First-principles data

clean, distorted cubic TaN(100) surface, surface Ta atom (bonded to 5 N, and to P of the adsorbate; 0.6 Å below the adsorbate-free surface's top heavy atom) beside intact adsorbed PH3, at a coverage of 0.65/nm²; r²SCAN on r²SCAN+rVV10 geometries (remark: the thin slab distorts; the surface is metastable, as it has a lower form); ground-state partial charge on Ta from Bader analysis: 1.79 e; Ta Bader charge (core-hole state, incl. hole charge): 1.28 e